InN [F-43m], interstitial In, in equilibrium with the phases into which the crystal would decompose by r2SCAN with HSE06 band edges (remark: further charges may be stable) => E$_f$(q = +3, E$_F$ = E$_{VBM}$) 1.10 eV
α-TeO2 [P41212], Ho on Te's site, in the growth that favours it most by r2SCAN with HSE06 band edges => E$_f$(q = +2, E$_F$ = E$_{VBM}$) 0.20 eV
Bi$_3$Ga$_5$O$_{12}$ [No. 230], vanadium dopant on a Ga site, defect on 24d at 0.38, 0, 0.25, under the growth conditions where it forms most easily by r2SCAN with HSE06 band edges (remark: further charges may be stable) => E$_f$(q = +1, E$_F$ = E$_{VBM}$) -0.93 eV
Bi2W2O9 [Pbcn], W on Bi's site, in the growth that favours it most by r2SCAN with HSE06 band edges (remark: further charges may be stable) => E$_f$(q = +3, E$_F$ = E$_{VBM}$) -5.75 eV, E$_f$(q = +2, E$_F$ = E$_{VBM}$) -3.03 eV
cotunnite HfO$_2$ [No. 62], N dopant on an O site, Wyckoff position 4c at (0.48, 0.25, 0.84), growth conditions giving the defect its lowest formation energy by r2SCAN with HSE06 band edges (remark: further charges may be stable) => E$_f$(q = 0, E$_F$ = E$_{VBM}$) 2.48 eV, E$_f$(q = -1, E$_F$ = E$_{VBM}$) 4.32 eV
scheelite LaNbO$_4$, W dopant on a Nb site, at the chemical potential limit most favorable to the defect by r2SCAN with HSE06 band edges => E$_f$(q = +1, E$_F$ = E$_{VBM}$) -3.78 eV, E$_f$(q = 0, E$_F$ = E$_{VBM}$) 0.71 eV, E$_f$(q = -1, E$_F$ = E$_{VBM}$) 5.97 eV
L-Mg$_2$NF, F vacancy, at the chemical potential limit most favorable to the defect by r2SCAN with HSE06 band edges => E$_f$(q = +1, E$_F$ = E$_{VBM}$) -1.64 eV, E$_f$(q = 0, E$_F$ = E$_{VBM}$) 0.64 eV
MoSeS [No. 187], Mn dopant on a Mo site, 1d site at (1/3, 2/3, 0.5), at the chemical potential limit minimizing the defect formation energy by r2SCAN+rVV10 with HSE06 band edges => E$_f$(q = +1, E$_F$ = E$_{VBM}$) 1.10 eV